Formula; Case; Method; Remark; E_seg at the most stable site (reference: most stable site in bulk Ru, negative = bound) [eV]
S solute at the (112̄4)[11̄00] STGB in hcp Ru; 1.55 solute atoms/nm²; GGA-PBEsol; the same calculation in r2SCAN missed its lab check; -2.51